Computed values

C2H2 on Ru(10-15) by rev-vdW-DF2 -> shortest bond from adsorbate C to surface Ru 2.10 Å, shortest bond from adsorbate H to surface Ru 1.89 Å, longest C-H bond length within the adsorbate 1.19 Å, C-C bond length within the adsorbate 1.43 Å